| compound | symmetry | case | functional | remark | result |
|---|---|---|---|---|---|
| ruthenium monosilicide | Pm-3m | Cr_i diffusion | RPBE on r2SCAN geometries | not checked against measurements; too small to resolve in some methods | activation energy for migration in three dimensions 0.12 eV; activation energy for migration as a true interstitial, with no stop on a host atom's site 0.12 eV |
| Ca/Zr co-substituted wurtzite GaN with cation-site fractions of 16.7% Ca and 16.7% Zr | - | (0001) thin film under +2% biaxial strain, one quasirandom Ga32Ca8Zr8N48 supercell | PBEsol | the same calculation in r2SCAN+rVV10 missed its lab check | basal-plane high-frequency permittivity ε∞,11, 3 ∥ c 6.64; high-frequency dielectric constant parallel to the c axis 6.74 |